Computed values

| Compound | Symmetry | Case | Theory | Remark | Energy relative to the P-4m2 ordering with 100% unlike pairs [meV/atom] |
|---|---|---|---|---|---|
| Al2Co2CuIrMn2 | Fmm2, no. 42 | - | vdW-DF2 | doubtful: it includes the strain energy of another functional's geometry | -12.95 |
| TiMnFe2Ir2Al2 | P-4m2 | P-4m2 order with 67% unlike pairs | PET-OMat-S (machine-learned potential) | - | 53.83 |
| Fe2Ga2Ir2TiZr | I222, no. 23 | - | DFT-LDA | doubtful: it includes the strain energy of another functional's geometry | 69.82 |
| Al2CoCuRu2Ti2 | P-4m2, no. 115 | P-4m2-ordered, unlike-pair fraction 67% | AM05 | doubtful: it includes the strain energy of another functional's geometry | -22.84 |
| Co2GaHf2InIr2 | P-4m2, no. 115 | P-4m2-ordered, unlike-pair fraction 67% | PET-OMat-S (machine-learned potential) | - | 55.57 |
| AlCo2Rh2Ti2Zn | P-4m2, no. 115 | P-4m2-ordered, unlike-pair fraction 67% | MS-B86bl | doubtful: it includes the strain energy of another functional's geometry | 64.42 |
| CrCuGa2Ir2Ti2 | P-4m2, no. 115 | P-4m2-ordered, unlike-pair fraction 33% | BEEF-vdW | doubtful: it includes the strain energy of another functional's geometry | 115.1 |
| CuFeGa2Ir2Ti2 | I222, no. 23 | - | r²SCAN | doubtful: it includes the strain energy of another functional's geometry | 31.28 |
| Mn2IrRh2PtAl2 | P-4m2 | P-4m2 order with 67% unlike pairs | HSEsol | doubtful: it includes the strain energy of another functional's geometry | 9.436 |
| HfTiNi2Cu2In2 | I-4 | - | BEEF-vdW | doubtful: it includes the strain energy of another functional's geometry | 103.4 |